Calculated properties

TiMn2AuO4 (Pmmm) | DFT-PBEsol | density of states within about 0.2 eV of the Fermi energy 0.213 states/eV per atom | spin polarisation near the Fermi level -64.19 % | maximum atom-resolved spin moment 4.184 Bohr magnetons
NiPt3Si4 (Pm), +2% biaxial strain in the (001) plane | DFT (r2SCAN) | density of states within about 0.2 eV of the Fermi energy 0.227 states/eV per atom
AlInN2 (Pna2_1) | PET-MAD-S 1.6 (machine-learned potential) | total energy with respect to the Pmc21 structure -22.87 meV per atom
HgCd3Mg2Te6 (Cm) | r2SCAN+D3(BJ) | mh* (harmonic average over directions) 0.280 mₑ
Ge4N4OS (Cm) | MACE-MPA-0 (machine-learned potential) | K0 74 GPa
HfTaWN3 (Imm2) | DFT-PBEsol | atomic volume 11 Å³/atom
TiZrSeS3O2, 2D sheet | DFT (r2SCAN) (remark: doubtful) | E_vac − E_VBM 5.5 eV
MnTiCaSrO6 (Pmmm), -1.5% biaxial strain in the (001) plane | RPBE | net magnetization 0.3 μB/atom
Fe2CoPd (P4/mmm) | PET-OMat-S (machine-learned potential) | atomic volume 13 Å³/atom
Zr2Br3Cl5 (P1), +1% biaxial strain in the (001) plane | PBE+D3(BJ) | unit-cell edge length a 6.372 Å | cell length b 6.556 Å | unit-cell parameter c 7.560 Å | ρ 3.324 g/cm3 | mean NN distance 2.446 Å | shortest Zr–neighbor distance in the first coordination shell 2.329 Å
W3MoSe8 (P-6m2) | HSE06@PBE | calculated bandgap energy 1.3 eV
Cu2Sb2Se5, sheet, +1% biaxial strain in its plane | vdW-DF-cx | density of states within about 0.2 eV of the Fermi energy 0.667 states/eV per atom